First-principles data

SnInNa2 (space group Pmmm, No. 47) by r2SCAN+rVV10 -> minimum principal-axis plasma energy ħω_p,min 5.44 eV, total solar absorptance of a smooth, flat surface 20 %, negative of the ratio of the real to the imaginary part of the permittivity at 633 nm 4.71, R(633 nm) 63 %, visible light transmittance of a film 10 nm thick 59 %, polarization contrast in reflectance at 633 nm 90 points
GaMgLi (space group P3m1, No. 156), wavelength: 300, thickness: 10 by DFT (PBEsol) -> minimum principal-axis plasma energy ħω_p,min 4.87 eV, R(300 nm) 81 %, negative of the ratio of the real to the imaginary part of the permittivity at 300 nm 2.60, CIELAB L* 87, a* (+ red, − green) 0.00, CIELAB b* -7
SrSb2 (space group Fd-3m, No. 227), wavelength: 532, thickness: 10 by DFT (PBEsol) -> minimum principal-axis plasma energy ħω_p,min 7.12 eV, R(532 nm) 67 %, negative of the ratio of the real to the imaginary part of the permittivity at 532 nm 1.05, CIELAB L* 87, a* (+ red, − green) 0.00, CIELAB b* 15
AlMg2Si3 (space group P4/mmm, No. 123), wavelength: 250, thickness: 10 by DFT (PBEsol) -> minimum principal-axis plasma energy ħω_p,min 7.19 eV, R(250 nm) 86 %, negative of the ratio of the real to the imaginary part of the permittivity at 250 nm 3.58, CIELAB L* 89, a* (+ red, − green) -2, CIELAB b* -4